Simulation summary

Calculations on GaSe2 in P-1, No. 2 with DD-r2SCANH with spin-orbit coupling yield a DD-r²SCANH Eg(min. direct) − Eg(fundamental) of 0.02 eV.
With DD-r2SCANH with spin-orbit coupling, we obtain for Ca2BiO2(AsO4) in Cmc21, No. 36 a DD-r²SCANH Eg(min. direct) − Eg(fundamental) of 0.01 eV.
Calculations on MgHfO3 in R3c, No. 161 with DD-r2SCANH with spin-orbit coupling yield a DD-r²SCANH Eg(min. direct) − Eg(fundamental) of 0.00 eV.
With DD-r2SCANH with spin-orbit coupling, we obtain for MgPo in F-43m, No. 216 a DD-r²SCANH Eg(min. direct) − Eg(fundamental) of 0.00 eV.
Calculations on CsLaZnTe3 in Cmcm, No. 63 with DD-r2SCANH with spin-orbit coupling yield a DD-r²SCANH Eg(min. direct) − Eg(fundamental) of 0.03 eV.
Calculations on CaHg2Se2S in Cmc21 with DD-r2SCANH with spin-orbit coupling yield a DD-r²SCANH Eg(min. direct) − Eg(fundamental) of 0.13 eV.
With DD-r2SCANH, we obtain for NdScBr3 in C2/m (remark: 4f levels left out) a DD-r²SCANH Eg(min. direct) − Eg(fundamental) of 0.17 eV.
Calculations on KTa3O8 in P21/c, No. 14 with DD-r2SCANH with spin-orbit coupling yield a DD-r²SCANH Eg(min. direct) − Eg(fundamental) of 0.10 eV.
Calculations on Ag2CdZn3Ga2S8 in P1, No. 1 with DD-r2SCANH with spin-orbit coupling yield a DD-r²SCANH Eg(min. direct) − Eg(fundamental) of 0.00 eV.
With DD-r2SCANH with spin-orbit coupling, we obtain for SrTiO3 in Amm2, No. 38 a DD-r²SCANH Eg(min. direct) − Eg(fundamental) of 0.42 eV.
Calculations on In3AlP4 in P-43m, No. 215 with DD-r2SCANH with spin-orbit coupling yield a DD-r²SCANH Eg(min. direct) − Eg(fundamental) of 0.00 eV.
With DD-r2SCANH with spin-orbit coupling, we obtain for monoclinic PbCrO4 a DD-r²SCANH Eg(min. direct) − Eg(fundamental) of 0.08 eV.
With DD-r2SCANH with spin-orbit coupling, we obtain for K2CuNbS4 in Fddd, No. 70 a DD-r²SCANH Eg(min. direct) − Eg(fundamental) of 0.20 eV.
With DD-r2SCANH with spin-orbit coupling, we obtain for MgCdSi2P4 in I-4, No. 82 a DD-r²SCANH Eg(min. direct) − Eg(fundamental) of 0.00 eV.
Calculations on Ho2MgTiO6 in P21/c with DD-r2SCANH (remark: 4f levels left out) yield a DD-r²SCANH Eg(min. direct) − Eg(fundamental) of 0.15 eV.
With DD-r2SCANH with spin-orbit coupling, we obtain for Ca4Ta6O19 in I23, No. 197 a DD-r²SCANH Eg(min. direct) − Eg(fundamental) of 0.00 eV.
With DD-r2SCANH with spin-orbit coupling, we obtain for Zn5Te4Se in I-4 a DD-r²SCANH Eg(min. direct) − Eg(fundamental) of 0.00 eV.
Calculations on ScGaO3 in C2/m, No. 12 with DD-r2SCANH with spin-orbit coupling yield a DD-r²SCANH Eg(min. direct) − Eg(fundamental) of 0.00 eV.
Calculations on CdAlSbTe in Pmn21, No. 31 with DD-r2SCANH with spin-orbit coupling yield a DD-r²SCANH Eg(min. direct) − Eg(fundamental) of 0.00 eV.
With DD-r2SCANH, we obtain for TmBiO3 in R3c (remark: 4f levels left out) a DD-r²SCANH Eg(min. direct) − Eg(fundamental) of 0.19 eV.
Calculations on InSb(P2O7)2 in Pna21, No. 33 with DD-r2SCANH with spin-orbit coupling yield a DD-r²SCANH Eg(min. direct) − Eg(fundamental) of 0.00 eV.
Calculations on NbVO5 in P4/nmm, No. 129 with DD-r2SCANH with spin-orbit coupling yield a DD-r²SCANH Eg(min. direct) − Eg(fundamental) of 0.00 eV.
Calculations on Sr3WO6 in Fm-3m, No. 225 with DD-r2SCANH with spin-orbit coupling yield a DD-r²SCANH Eg(min. direct) − Eg(fundamental) of 0.07 eV.
Calculations on TlAsO2 in Cc, No. 9 with DD-r2SCANH with spin-orbit coupling yield a DD-r²SCANH Eg(min. direct) − Eg(fundamental) of 0.36 eV.
Calculations on Cu2ZnSiTeS3 in P1, No. 1 with DD-r2SCANH with spin-orbit coupling yield a DD-r²SCANH Eg(min. direct) − Eg(fundamental) of 0.00 eV.
Calculations on BaCaGa4O8 in Imm2, No. 44 with DD-r2SCANH with spin-orbit coupling yield a DD-r²SCANH Eg(min. direct) − Eg(fundamental) of 0.00 eV.
With DD-r2SCANH, we obtain for HP3-SiS2 a DD-r²SCANH Eg(min. direct) − Eg(fundamental) of 0.12 eV.
With DD-r2SCANH with spin-orbit coupling, we obtain for Y4Ti3SnO14 in R-3m a DD-r²SCANH Eg(min. direct) − Eg(fundamental) of 0.00 eV.
With DD-r2SCANH with spin-orbit coupling, we obtain for Ba2MgH6 in P-3m1, No. 164 a DD-r²SCANH Eg(min. direct) − Eg(fundamental) of 0.09 eV.
With DD-r2SCANH with spin-orbit coupling, we obtain for Ag3TaTe4 in P-43m a DD-r²SCANH Eg(min. direct) − Eg(fundamental) of 0.49 eV.
With DD-r2SCANH with spin-orbit coupling, we obtain for GaAlTe2 in P-6m2, No. 187 a DD-r²SCANH Eg(min. direct) − Eg(fundamental) of 0.51 eV.
With DD-r2SCANH with spin-orbit coupling, we obtain for beta-TaON a DD-r²SCANH Eg(min. direct) − Eg(fundamental) of 0.22 eV.